{"formula": "TaNi3", "sg": "P21/m", "case": "r2SCAN structure, axes a < b < c", "xc": "r²SCAN + Boltzmann transport with a constant mean free path", "remark": "this method missed its lab check; the mean Hall coefficient's sign depends on the scattering that is assumed; the bands' parts of the mean Hall coefficient nearly cancel, so unequal scattering could change even its sign; so anisotropic that a polycrystal's value can lie far from the mean", "orientationally averaged weak-field ordinary Hall coefficient at 295 K [×10⁻¹⁰ m³/C]": -0.447}